DFT results

[PBEsol on HSE06 geometries] rutile SnO2 (space group P4_2/mnm), indium replacing tin, charge 0, spin 1/2, about Cs symmetry, nucleus: Sn with 6 O at 2.01 to 2.17 Å, 2.17 Å from the atom with the most spin (remark: the isotropic part lacks core polarization): isotropic ¹¹⁹Sn hyperfine coupling a = 123 MHz, axial ¹¹⁹Sn hyperfine coupling b (A∥ = a + 2b) = 3.02 MHz